Computed values

Within DFT-PBEsol, Cu₃PtCo₃ (space group Imm2) is found to have a formation energy from the elements of 0.10 eV atom⁻¹.

Within DFT-HSE06, Ga₄FeMn₃Co₈ (space group Pm-3m) (remark: doubtful: it includes the strain energy of another functional's geometry) is found to have a formation energy from the elements of -0.16 eV atom⁻¹.

Mn₂V₆Zr (space group C2/m) was studied in PET-OMat-S (machine-learned potential), where its formation energy from the elements equals -0.07 eV atom⁻¹.

V₂LiNaS₄ (space group P-3m1) was studied in RPA@r²SCAN, where its formation energy from the elements equals -1.35 eV atom⁻¹.

Zn₆Au₂Mg (space group C2/m) was studied in SevenNet-0 (machine-learned potential), where its formation energy from the elements equals -0.20 eV atom⁻¹.

spinel Ni₂MgO₄ was studied in DFT-r2SCAN, where its formation energy from the elements equals -1.63 eV atom⁻¹.

Co₇PdGe₄ (space group P-3m1) was studied in MACE-MPA-0 (machine-learned potential), where its formation energy from the elements equals -0.13 eV atom⁻¹.

3R beta-CuCNS was studied in DFT-r2SCAN, where its formation energy from the elements equals 0.08 eV atom⁻¹.

C₄H₆S₄ (space group P2₁/c) was studied in r²SCAN+rVV10, where its formation energy from the elements equals -0.04 eV atom⁻¹.

InAuTeSe (space group P4mm) was studied in PBEsol+D3 (remark: doubtful: it includes the strain energy of another functional's geometry), where its formation energy from the elements equals -0.19 eV atom⁻¹.

SnIn₂Te (space group Pmn2₁) was studied in DFT-HSE06 (remark: doubtful: it includes the strain energy of another functional's geometry), where its formation energy from the elements equals -0.18 eV atom⁻¹.

Within DFT-r2SCAN, Zn₄CoY (space group F-43m) is found to have a formation energy from the elements of -0.17 eV atom⁻¹.

Within SCAN+rVV10, CoRh₂Nb (space group P4/mmm) is found to have a formation energy from the elements of -0.41 eV atom⁻¹.

AlGa₆N₃As₄ (space group Imm2) was studied in DFT-PBEsol, where its formation energy from the elements equals -0.19 eV atom⁻¹.

TaTi₂C (space group P6₃/mmc) was studied in OFR2, where its formation energy from the elements equals -0.50 eV atom⁻¹.

Ge₃H₁₂AlN (space group R3m) was studied in r²SCAN+rVV10, where its formation energy from the elements equals 0.06 eV atom⁻¹.

Within rMS-RPBEl, V₂La₂B₃ (space group C2/m) (remark: doubtful: it includes the strain energy of another functional's geometry) is found to have a formation energy from the elements of -0.03 eV atom⁻¹.

Zn₂AgBa (space group R-3m) was studied in DFT-HSE06, where its formation energy from the elements equals -0.19 eV atom⁻¹.

WNb₄B₆ (space group Cmmm) was studied in MS0 (remark: doubtful: it includes the strain energy of another functional's geometry), where its formation energy from the elements equals -0.56 eV atom⁻¹.

Ni₄PtSr (space group P-6m2) was studied in DFT-PBEsol, where its formation energy from the elements equals -0.11 eV atom⁻¹.

Se₃S (space group C2) (C2 order with 0% unlike pairs) was studied in RPA@r²SCAN, where its formation energy from the elements equals 0.02 eV atom⁻¹.

HfAg₃NaTe₄ (space group P-43m) was studied in DFT-HSE06, where its formation energy from the elements equals -0.64 eV atom⁻¹.

TaMo₂TiSi₄ (space group Pmm2) was studied in DFT-HSE06 (remark: doubtful: it includes the strain energy of another functional's geometry), where its formation energy from the elements equals -0.35 eV atom⁻¹.

SbNS2Cl6 (space group Immm) was studied in r²SCAN+D3(BJ), where its formation energy from the elements equals -0.55 eV atom⁻¹.